{"formula": "NO on a free-standing WS2 monolayer", "case": "molecular adsorption, coverage 0.72 nm⁻²", "xc": "r2SCAN+rVV10", "closest-contact distance between adsorbate N and surface S atoms not bonded to each other [Å]": 3.16, "maximum change in N–O bond length upon adsorption [Å]": 0.001}